DFT results

Crystal & Symmetry & Case & Functional & Remark & Result \\
\hline
PtAgCuAl & No. 47 & strained +0.75% in shear between [010] and [100] & EAM (force field) & doubtful: it relaxed to a cell whose proportions differ from the given one's by over 8% & strain energy 0.182 meV atom⁻¹; τ$_{shear}$ 0.532 GPa \\
Ce$_3$FeSn & No. 221 & - & GGA-PBEsol & - & N(E) within ~0.2 eV of E$_F$ 3.558 states/eV per atom; spin polarization near E$_F$ 42.25 %; highest spin magnetic moment among all atomic sites 0.344 μB \\